First-principles data

RPBE predicts that an O vacancy near the interface of amorphous Al2O3 on ZnO(11-20) (1.7 Å into the amorphous Al2O3 from interface 1, total charge 0, reaction: the O vacancy + H2 → 2 H on its cations) (remark: one path at one site in one model; the products have a lower arrangement; not checked against measurements) has a ΔE_FS vs. neutral site + H₂(g) of 0.42 eV.
HSE06 predicts that a regular Si-O bond near the interface of HfO2/SiO2 on Si(110) (1.0 Å into the amorphous SiO2 from interface 1, the upper (110) face of Si against SiO2, total charge 0, reaction: among the atoms of Si-O + H2, a step that breaks H-H and forms O-H and Si-H) (remark: one path at one site in one model; may include a change elsewhere in the stack; not checked against measurements) has a ΔE_FS vs. neutral site + H₂(g) of 1.79 eV.